First-principles data

SrZn2Sn2 (P21/m), (100) slab, slab thickness = 4.7 Å by HSEsol → computed E_gap 0.00 eV
perovskite LuGaO3 (Pnma), (100) surface, 11.0 Å film by HSE06 → computed E_gap 4.18 eV
K2LiGaAs2 (Cmce), (110) slab, slab thickness = 9.6 Å by HSE06 → computed E_gap 1.55 eV
BaAu3Si (I4mm), (100) slab, slab thickness = 7.0 Å by TM → computed E_gap 0.00 eV
Nb2CuC MAX phase by r²SCAN+SOC → computed E_gap 0.00 eV
AuIn (P63/mmc), (10-10) slab, slab thickness = 3.7 Å by PBEsol → computed E_gap 0.00 eV; vs experiment: bulk AuIn (phase not stated): band gap = 0 eV (a metal, no gap)
Ca2Ag (P-62m), (10-10) slab, slab thickness = 14.1 Å by HSE06 → computed E_gap 0.00 eV
V12Ge3As (Fm-3) by PBEsol → computed E_gap 0.00 eV
Ti5WGe2Si2 (Cmmm) by HSEsol → computed E_gap 0.00 eV
Zr2NiCu (P21/m), (010) slab, slab thickness = 4.1 Å by mBEEF → computed E_gap 0.00 eV
Y4Sb3Bi (Pm-3m) by HSE06 → computed E_gap 0.00 eV
TaRh3 (P63/mmc) by rVV10 → computed E_gap 0.00 eV